DFT (r2SCAN) gives the Au_{Al} defect in trititanium aluminide (Ti₃Al) (P6₃/mmc) (1 in every 6 substituted) a cell parameter a of 5.736 Å, a lattice parameter c of 4.662 Å, a mean dopant–neighbour distance over the 12 closest atoms of 2.880 Å and a per-atom volume change ΔV/V0 of 0.219 %.
PET-OMAD-S (machine-learned potential) gives TiV₂WSi₂ (Pm) a V/N of 13.8 Å^3/atom.
DFT (r2SCAN) predicts that the Au_{Ag} defect (site 2 of 2) in MgAg₆Bi (P-6m2) (1 in every 18 substituted) has a substitution energy of -0.34 eV.
DFT (r2SCAN) gives the (100) facet of La₂Cu₂O₅ (C2/m) (slab thickness = 18.3 Å) an average nearest-neighbor distance of 2.019 Å, a separation of the film's two opposite outermost atomic planes of 16.61 Å and a shortest nearest-neighbor distance of 1.872 Å.
DFT (r2SCAN) predicts that the (001) facet of magnesium sulphide (MgS) (P4₂/mnm) (slab thickness = 10.2 Å) has a calculated band gap Eg of 3.76 eV.
DFT (r2SCAN) predicts that the neutral V_{Cs} defect (5-fold site) in Cs₂BeO₂ (C2/m) (30 atoms per supercell) has a total spin moment ms of the cell of 1 μ_B and a maximum site-projected spin moment of 0.249 μ_B.
hybrid DFT (HSE06) gives the P_{O} defect (site 1 of 11) in Magnéli phase Ti₆O₁₁ (1 in every 22 substituted) (remark: doubtful: it includes the strain energy of another functional's geometry) a substitution energy of 6.40 eV.
r2SCAN+rVV10 predicts that the (100) facet of dizirconium silicide (Zr₂Si) (I4/mmm) (slab thickness = 3.9 Å) has a surface energy of 2.05 J m⁻².